| compound | space group | functional | r2SCAN Sommerfeld coefficient [mJ/(mol K²)] |
|---|---|---|---|
| ZrTc2 | Fd-3m | r²SCAN with the coupling to phonons | 21.89 |
| SrPtCd | Pnma | r²SCAN with the coupling to phonons | 2.94 |
| YRh2 | Fd-3m | r²SCAN with the coupling to phonons | 4.25 |
| NbZnAl2 | P4/mmm | r²SCAN with the coupling to phonons | 4.75 |
| Mg3B4 | Immm | r²SCAN with the coupling to phonons | 3.47 |
| Y3GaAlSi4 | P3m1 | r²SCAN with the coupling to phonons | 16.35 |
| La4PtZn | Pmn21 | r²SCAN with the coupling to phonons | 30.89 |
| ZrTiN2 | R-3m | r²SCAN with the coupling to phonons | 6.63 |